Compound & Method & Remark & Adsorption free energy in the harmonic approximation at 200 °C and 10 Pa [eV] & Adsorption free energy in the harmonic approximation at 300 °C and 10 Pa [eV] & Adsorption free energy in the harmonic approximation at 400 °C and 10 Pa [eV] \\
\hline
CH3F* on Al-terminated NiAl(100) & optB88-vdW//rev-vdW-DF2 & the same calculation in rev-vdW-DF2 missed its lab check on binding energies & 0.62 & 0.83 & 1.03 \\